We ran HSEsol on a Re-on-Ir substitution in cubic Nb3Ir (#223) (1/8 substitution) and found that its density of states within about 0.4 eV of the Fermi energy is 0.460 states/eV per atom. We ran GGA-PBEsol on monoclinic Pd5PtB4 (#5) and found that its average volume per atom is 11.8 Å³/atom. We ran PET-OMAD-S (machine-learned potential) on monoclinic GaAl2As3 (#8) and found that its average volume per atom is 22.9 Å³/atom. When RbCuCl3 (C2/c) is calculated with r²SCAN, the largest atomic spin magnetic moment is 0.578 μB. We ran GGA-PBEsol on the (010) surface of orthorhombic Nb3W3Mo2 (#71) (9.0-Å-thick slab) and found that its surface energy γ is 3.03 J/m². We ran GGA-PBEsol on a neutral Mg-on-Se antisite in a sheet of CaMgP2Se6 (30-atom cell) (remark: doubtful) and found that its EA is 4.45 eV. We ran HSE on Ag substituting for Ir (site 2 of 3) in V3Ir5 (Amm2) (1 in 20) (remark: doubtful: it includes the strain energy of another functional's geometry) and found that its ΔE_sub is 2.11 eV. We ran HSE on the (101) surface of tetragonal Sc5IrZn4 (#123) (12.8-Å-thick slab) and found that its workfunction is 3.45 eV.